{"formula": "NiAs-type MoN", "case": "[0001] axis strained by -4.5%, remaining dimensions unchanged", "xc": "PET-OMAD-S (machine-learned potential)", "energy relative to the unstrained cell [meV/atom]": 47.29, "uniaxial stress, positive in tension [GPa]": -36.31}
{"formula": "CoCuAl2", "sg": "P4/mmm", "case": "+1.5% uniaxial strain along [100]", "xc": "SevenNet-0 (machine-learned potential)", "energy relative to the unstrained cell [meV/atom]": 0.608, "uniaxial stress, positive in tension [GPa]": 1.003}
{"formula": "Al1 N1 O4", "sg": "P3₁21", "case": "+1.5% shear deformation between [0001] and [11̄00]", "xc": "DFT (r2SCAN)", "energy relative to the unstrained cell [meV/atom]": 0.345, "shear stress [GPa]": 0.727}
{"formula": "Sr3Ru2O7", "sg": "I4/mmm", "case": "-0.75% uniaxial strain along [110]", "xc": "SevenNet-l3i5 (machine-learned potential)", "energy relative to the unstrained cell [meV/atom]": 0.288, "uniaxial stress, positive in tension [GPa]": -0.919}
{"formula": "Al2 In1 N7 Sc4", "sg": "R3m", "case": "[11̄00] axis strained by +1.5%, remaining dimensions unchanged", "xc": "PET-OMat-S (machine-learned potential)", "energy relative to the unstrained cell [meV/atom]": 2.925, "uniaxial stress, positive in tension [GPa]": 5.606}
{"formula": "Ni1 Se1", "case": "2D sheet, biaxial strain ε∥ = +1%", "xc": "PET-OMAD-S (machine-learned potential)", "energy relative to the unstrained cell [meV/atom]": 0.482, "mean in-plane stress, positive in tension [N/m]": 0.231}
{"formula": "ordered PtGe₀.₅Si₀.₅", "sg": "Pmc2₁", "case": "[010] axis strained by -4.5%, remaining dimensions unchanged", "xc": "PET-OMat-S (machine-learned potential)", "energy relative to the unstrained cell [meV/atom]": 25.34, "uniaxial stress, positive in tension [GPa]": -11.93}
{"formula": "ordered W₀.₅Mo₀.₅O₃", "sg": "P4/n", "case": "+1% axial strain in the [100] direction", "xc": "PET-OMat-S (machine-learned potential)", "energy relative to the unstrained cell [meV/atom]": 0.601, "uniaxial stress, positive in tension [GPa]": 1.450}
{"formula": "ordered Si₀.₅Ge₀.₄Sn₀.₁", "sg": "R3m", "case": "+1.6% equibiaxial strain in (0001)", "xc": "PET-OMAD-S (machine-learned potential)", "energy relative to the unstrained cell [meV/atom]": 5.302, "mean in-plane stress, positive in tension [GPa]": 2.335}
{"formula": "ordered AlP₀.₅As₀.₅", "sg": "P4̄m2", "case": "(001) in-plane biaxial strain of +2.4%, no out-of-plane cell relaxation", "xc": "optB86b-vdW", "energy relative to the unstrained cell [meV/atom]": 12.85, "mean in-plane stress, positive in tension [GPa]": 3.779}
{"formula": "Bi1 Nb1 Te4", "sg": "Imma", "case": "-0.5% equibiaxial strain in (010)", "xc": "DFT (r2SCAN)", "energy relative to the unstrained cell [meV/atom]": 0.263, "mean in-plane stress, positive in tension [GPa]": -0.215}
{"formula": "Mo1 Si6 W2", "sg": "C222", "case": "-1% equibiaxial strain in (001)", "xc": "PBE0", "remark": "doubtful: it includes the strain energy of another functional's geometry", "energy relative to the unstrained cell [meV/atom]": 2.441}
{"formula": "GeBiInTe4", "case": "sheet, +2.4% uniaxial strain along a shortest lattice vector", "xc": "DFT-PBE", "energy relative to the unstrained cell [meV/atom]": 1.541, "uniaxial stress, positive in tension [N/m]": 1.036}
{"formula": "SnSi2O6", "sg": "C2", "case": "+3.6% shear strain between [001] and [010]", "xc": "PET-OMAD-S (machine-learned potential)", "energy relative to the unstrained cell [meV/atom]": 1.421, "shear stress [GPa]": 0.853}
{"formula": "S3 Se1 W1 Zr1", "sg": "P3m1", "case": "-2.4% equibiaxial strain in (0001)", "xc": "GFN1-xTB (tight binding)", "remark": "doubtful: it relaxed to a cell whose proportions differ from the given one's by over 8%", "energy relative to the unstrained cell [meV/atom]": 13.72, "mean in-plane stress, positive in tension [GPa]": -4.929}
{"formula": "In1 P1", "case": "-1% axial strain in the [111] direction", "xc": "GFN1-xTB (tight binding)", "energy relative to the unstrained cell [meV/atom]": 0.693, "uniaxial stress, positive in tension [GPa]": -0.848}
{"formula": "TiVSi4", "sg": "Amm2", "case": "-2.4% biaxial strain in the (010) plane", "xc": "PET-OMat-S (machine-learned potential)", "energy relative to the unstrained cell [meV/atom]": 11.47, "mean in-plane stress, positive in tension [GPa]": -5.700}
{"formula": "ordered Ge₀.₇₅Si₀.₂₅", "sg": "P6̄m2", "case": "-1% axial strain in the [0001] direction", "xc": "DFT (LDA)", "energy relative to the unstrained cell [meV/atom]": 1.170, "uniaxial stress, positive in tension [GPa]": -1.713}
{"formula": "Ba1 O8 P2 Sn1", "sg": "C2/m", "case": "-3% axial strain in the [010] direction", "xc": "DFT-PBE", "energy relative to the unstrained cell [meV/atom]": 6.246, "uniaxial stress, positive in tension [GPa]": -4.423}
{"formula": "Na1 P1 Zn1", "sg": "P4/nmm", "case": "[001] axis strained by +3%, remaining dimensions unchanged", "xc": "DFT-PBEsol", "energy relative to the unstrained cell [meV/atom]": 3.155, "uniaxial stress, positive in tension [GPa]": 2.000}
{"formula": "ordered Mg₀.₅Zn₀.₅O", "sg": "Pmc2₁", "case": "-1% axial strain in the [100] direction", "xc": "PET-OMat-S+D3(BJ) (machine-learned potential)", "energy relative to the unstrained cell [meV/atom]": 0.486, "uniaxial stress, positive in tension [GPa]": -1.315}
{"formula": "Ni1 Pd2 Pt1 Si4", "sg": "Pm", "case": "(001) in-plane biaxial strain of +3%, no out-of-plane cell relaxation", "xc": "PET-OMat-S (machine-learned potential)", "energy relative to the unstrained cell [meV/atom]": 25.28, "mean in-plane stress, positive in tension [GPa]": 8.819}
{"formula": "Ni3 Pd1 Si4", "sg": "Pm", "case": "+1.2% axial strain in the [001] direction", "xc": "SevenNet-l3i5 (machine-learned potential)", "energy relative to the unstrained cell [meV/atom]": 0.481, "uniaxial stress, positive in tension [GPa]": 1.019}
{"formula": "Ruddlesden–Popper Sr₂FeO₃F", "case": "+1% equibiaxial strain in (001)", "xc": "MACE-MPA-0 (machine-learned potential)", "energy relative to the unstrained cell [meV/atom]": 1.594, "mean in-plane stress, positive in tension [GPa]": 1.720}